* amorphous HfO2 surface bearing 6.7 OH groups per nm², reaction Hf(NMe2)4 → HfC8H24N4(H)* (in which the surface's O-H bond parts, with what it took from the surface in brackets; Hf(NMe2)4 = tetrakis(dimethylamido)hafnium) at a full inhibitor layer of 1-octanethiol (bound by OctSH + OH* → C8H17S* + H2O; 4.2 per nm²), less one molecule per cell,, 1.19 nm² surface unit cell, gas-phase pressure of 10 Pa: transition-state theory on optB88-vdW//r2SCAN+rVV10 (remark: not checked against measurements; from a constrained structure, not a true saddle; one patch of a glass that a learned potential made; the top may be a constrained point on the way into the layer; with estimated vibrations) Arrhenius activation energy of the reaction from the adsorbed state at 250 °C 0.71 eV, log10 k_fwd (k_fwd in s⁻¹, adsorbed reactant) at 250 °C 3.0, log10(k_−1/s⁻¹) for the reverse step at 250 °C 1.7, base-10 logarithm of the per-site forward rate in s⁻¹ at 250 °C, assuming no reverse reaction -2.8
* SiO2(101) (α-cristobalite, 4.9 Si-H/nm²), reaction Si-H* + HfCp(NMe2)3 → Si-NMe2* + HfH(C5H5)(NMe2)2 (HfCp(NMe2)3 = (cyclopentadienyl)tris(dimethylamido)hafnium), 1.63 nm² surface unit cell, gas-phase pressure of 10 Pa: transition-state theory on optB88-vdW//r2SCAN+rVV10 (remark: r2SCAN+rVV10 missed its lab check on sticking probabilities) Arrhenius activation energy of the reaction from the adsorbed state at 250 °C 0.85 eV, log10 k_fwd (k_fwd in s⁻¹, adsorbed reactant) at 250 °C 2.4, log10(k_−1/s⁻¹) for the reverse step at 250 °C 11.1, log10 of the reactive uptake coefficient at 250 °C -9.5
* bare W(110), reaction [C8H18O3P]H* + Hf(NMe2)4 → [C8H18O3P]Hf(NMe2)3* + HNMe2 (Hf(NMe2)4 = tetrakis(dimethylamido)hafnium) at a full inhibitor layer of octylphosphonic acid (bound by OctPO3H2 → PC8H18O3* + ½ H2; 5.4 per nm²), 1.48 nm² cell, gas at 10 Pa: transition-state theory on r2SCAN+rVV10 (remark: not checked against measurements; from a constrained structure, not a true saddle; with estimated vibrations) Arrhenius activation energy of the reaction from the adsorbed state at 250 °C 8.50 eV, log10 A (s⁻¹), reaction from the adsorbed state, 250 °C 8.5, log10 k_fwd (k_fwd in s⁻¹, adsorbed reactant) at 250 °C -73.4, log10 of the reactive uptake coefficient at 250 °C -87.8